Ce1 N6 Nb2 Sr2 (I4/mmm, No. 139) was studied in mBJ, where its theoretical offset of the smallest direct gap above Eg from the modified Becke–Johnson (mBJ) potential equals 0.18 eV.